1. w-Zn0.67Mg0.33O with 8.33% Sc and 4.17% compensating vacancies on the cation sublattice, fully relaxed, single Zn26Mg16Sc4O48 SQS, single domain: DFT (PBEsol) (remark: the same calculation in r2SCAN+rVV10 missed its lab check; uncertain, as one strain is very soft) piezoelectric modulus d31 -17.0 pm/V, piezoelectric modulus d15 -8.2 pm/V